DFT results

Within r2SCAN, Ge_Hf in ordered Hf₀.₅Zr₀.₅O₂ (Pc) (atomically ordered alloy, global-minimum geometry for each charge state q) (remark: not checked against measurements) is found to have a relaxation volume (charge -2, Fermi level at the valence band top) of 9.6 Å³, a relaxation volume (charge -2, Fermi level at the conduction band bottom) of 5.4 Å³, a slope of the formation energy with tensile biaxial strain in the (001) plane (charge -2, Fermi level at the valence band top) of -186 meV/% and a slope of the formation energy with tensile strain under uniaxial stress along [100] (charge -2, Fermi level at the valence band top) of -16 meV/%.
Within HISS, O interstitial in an amorphous In-Ga mixed oxide (In:Ga = 3:1 by moles of metal) (site that forms a peroxide in charge state 0, with O–In bond lengths of 2.23 and 2.24 Å for one O and 2.07 and 2.17 Å for the other, E_F at the CBM, referenced to ½O₂) (remark: a learned potential made the glass; not checked against measurements, and a related check on crystals missed; a single hole may be bound too weakly; one site in one model) is found to have a formation energy (charge -1) of 0.11 eV.